Computed values

Mg4SnSiO8 (space group P3m1) was studied in revTPSS, where its electron band mass equals 0.41 m₀.
A sheet of GeSSe was studied in HSE06+SOC (remark: doubtful), where its electron affinity equals 5.80 eV.